compound; space group; system; theory; exothermicity of the reaction with solid Li [eV per Li atom]; weight gain in the first step of lithium uptake [%]
lithium iron nitride; Cm; species: Li; r²SCAN; 0.06; 19.9
NiGa2S4; P-3m1; species: Li; r2SCAN+rVV10; 2.22; 3.8